DFT results

We ran HSE06 hybrid DFT on a (10-10)-oriented Ni5Si surface (P-62m) (11.0 Å film) and found that its D(E) averaged from about 0.2 eV below to about 0.2 eV above EF is 0.634 states/eV per atom.

We ran rMS-RPBEl on Hf2TiTe6 (R-3) and found that its D(E) averaged from about 0.2 eV below to about 0.2 eV above EF is 0.362 states/eV per atom.

We ran r2SCAN meta-GGA on a (100)-oriented YScGa surface (P4/nmm) (12.7 Å film) and found that its D(E) averaged from about 0.2 eV below to about 0.2 eV above EF is 1.233 states/eV per atom.

We ran DFT-LDA on a nanosheet of Cu2TiTe3 (P2_1/m) (1 layer) and found that its D(E) averaged from about 0.2 eV below to about 0.2 eV above EF is 0.250 states/eV per atom.

When a (10-10)-oriented Zr3Rh2AuAl3 surface (P-62m) (12.5 Å film) is calculated with HSE06 hybrid DFT, the D(E) averaged from about 0.2 eV below to about 0.2 eV above EF is 0.411 states/eV per atom.

When a (100) slab of Ag3Sn (about 9 Å thick ({11-20} on the underlying hexagonal axes)) is calculated with r2SCAN meta-GGA (remark: doubtful), the D(E) averaged from about 0.2 eV below to about 0.2 eV above EF is 0.428 states/eV per atom.

When a (100)-oriented V5W2Cr surface (I4/mmm) (4.2 Å film) is calculated with r2SCAN meta-GGA (remark: doubtful), the D(E) averaged from about 0.2 eV below to about 0.2 eV above EF is 1.548 states/eV per atom.

We ran DFT (PBEsol) on a (110) film of Co4Ni (about 8 Å thick ({210} on the underlying cubic axes), with Ru for the outermost Co) and found that its D(E) averaged from about 0.2 eV below to about 0.2 eV above EF is 1.373 states/eV per atom, its spin polarisation of the electronic states near the Fermi level is -19.22 % and its largest local spin magnetic moment μ_spin is 1.711 μB.

We ran GAM on the (100) surface of AuAl8 (I4/mmm) (8.5 Å film) (remark: doubtful) and found that its D(E) averaged from about 0.2 eV below to about 0.2 eV above EF is 0.345 states/eV per atom.

When the (11-20) surface of Mn3Co3Si2 (R3m) (5.9 Å film) is calculated with HSE03, the D(E) averaged from about 0.2 eV below to about 0.2 eV above EF is 0.174 states/eV per atom, the spin polarisation of the electronic states near the Fermi level is 71.30 % and the largest local spin magnetic moment μ_spin is 4.125 μB.

We ran r2SCAN meta-GGA on the (101) surface of WFe5Al4 (P4/mmm) (11.3 Å film) and found that its D(E) averaged from about 0.2 eV below to about 0.2 eV above EF is 0.609 states/eV per atom, its spin polarisation of the electronic states near the Fermi level is 3.90 % and its largest local spin magnetic moment μ_spin is 3.053 μB.

When a (110)-oriented Sc2HfIn surface (P4/mmm) (9.2 Å film) is calculated with DFT (PBEsol), the D(E) averaged from about 0.2 eV below to about 0.2 eV above EF is 1.104 states/eV per atom.

We ran DFT (PBEsol) on Ta2Pd4Au3 (C2/m) and found that its D(E) averaged from about 0.2 eV below to about 0.2 eV above EF is 0.324 states/eV per atom, its polycrystalline shear modulus in the Voigt-Reuss-Hill approximation is 81.94 GPa, its aggregate Young's modulus Y (VRH) is 219.0 GPa, its Poisson's ratio (Voigt–Reuss–Hill average) is 0.336, its isotropic aggregate VP is 4.524 km/s and its polycrystalline shear wave velocity is 2.247 km/s.

When a (101)-oriented Fe4CoSi surface (P4/mmm) (10.6 Å film) is calculated with N12, the D(E) averaged from about 0.2 eV below to about 0.2 eV above EF is 0.767 states/eV per atom, the spin polarisation of the electronic states near the Fermi level is -43.59 % and the largest local spin magnetic moment μ_spin is 2.806 μB.

When WRu2Si (P4/mmm) is calculated with r2SCAN meta-GGA, the D(E) averaged from about 0.2 eV below to about 0.2 eV above EF is 0.502 states/eV per atom and the average band velocity magnitude at EF is 5.775 10⁵ m/s.

When a (010)-oriented CsKPt2O4 surface (Amm2) (12.7 Å film) is calculated with HSE06 hybrid DFT, the D(E) averaged from about 0.2 eV below to about 0.2 eV above EF is 0.410 states/eV per atom.

We ran r2SCAN meta-GGA on TiNb2CN2 (I4/mmm) and found that its D(E) averaged from about 0.2 eV below to about 0.2 eV above EF is 0.335 states/eV per atom.

We ran r2SCAN meta-GGA on a (0001)-oriented In2Sn7 surface (P-31m) (8.6 Å film) and found that its D(E) averaged from about 0.2 eV below to about 0.2 eV above EF is 0.425 states/eV per atom.

We ran DFT-LDA on a (001)-oriented RbCuTe3 surface (C2/c) (15.4 Å film) and found that its D(E) averaged from about 0.2 eV below to about 0.2 eV above EF is 0.406 states/eV per atom.

When a (010)-oriented Ca2PtAu surface (Amm2) (5.8 Å film) is calculated with MS-PBEl, the D(E) averaged from about 0.2 eV below to about 0.2 eV above EF is 0.396 states/eV per atom.

When the (001) surface of Ag2Al (C2/c) (9.2 Å film) is calculated with MGGAC, the D(E) averaged from about 0.2 eV below to about 0.2 eV above EF is 0.346 states/eV per atom.

We ran DFT (PBEsol) on a (110)-oriented MnNi2Al3 surface (P4/mmm) (7.9 Å film) and found that its D(E) averaged from about 0.2 eV below to about 0.2 eV above EF is 0.474 states/eV per atom, its spin polarisation of the electronic states near the Fermi level is -5.45 % and its largest local spin magnetic moment μ_spin is 3.021 μB.

We ran r2SCAN meta-GGA on a (100)-oriented Nb5GaSn2 surface (C2/c) (10.6 Å film) and found that its D(E) averaged from about 0.2 eV below to about 0.2 eV above EF is 0.820 states/eV per atom.

We ran SCAN+rVV10 on NiAu2CuSn2 (Immm) and found that its D(E) averaged from about 0.2 eV below to about 0.2 eV above EF is 0.414 states/eV per atom.